α-cristobalite SiO2(101) with 4.9 single silanols per nm², band of the skeletal bend at O bonded to C and Ru (mixed with the skeletal bend at Ru bonded to four O; one mode per cell) at the reacting site after the step O-Ru(C5H5)* + HCOOH → O-Ru(O2CH)* + CpH (earlier: RuCp2 binds at O-H and loses Cp as CpH), 1.6 nm² cell / GGA-PBEsol (remark: not checked against measurements; the product may have lower forms) / IR intensity per cell from the dynamic dipole normal to the surface: 15 km/mol